DFT results

MACE-MPA-0 (machine-learned potential) gives Pd3CuZn2 (P4/mmm, No. 123) a ΔHf of -0.45 eV/atom.

SCAN gives ScCu3Al2O6 (P-3m1, No. 164) (remark: doubtful: it includes the strain energy of another functional's geometry) a ΔHf of -2.39 eV/atom.